{"compound": "beta-Sr2SiO4", "space_group": "P21/c", "method": "r2SCAN, harmonic", "lowest Γ-point optical phonon frequency (r2SCAN, negative if imaginary) [cm^-1]": 71, "highest optical phonon frequency at the Gamma point calculated with r2SCAN without LO/TO splitting [cm^-1]": 970, "lowest cell-doubling phonon frequency (r2SCAN, negative if imaginary) [cm^-1]": 44, "max. imag. phonon freq. (r2SCAN, listed as negative, 0 if none) [cm^-1]": 0, "maximum phonon frequency (r2SCAN) [cm^-1]": 1025, "mode-averaged phonon frequency ω_avg from the r2SCAN meta-GGA [cm^-1]": 374}
{"compound": "ordered Mg0.75Zn0.25Te", "space_group": "P-43m, no. 215", "method": "r2SCAN with independent particles and G0W0's gap", "Abbe number (νd)": 15.7, "spread in the absorption edge across light polarizations [eV]": 0.00, "electronic contribution to the relative permittivity at the independent-particle level": 5.11, "theoretical maximum solar cell efficiency for a film 30 nm thick [%]": 0.216, "linear absorption coefficient at a wavelength of 589 nm [per μm]": 0.00}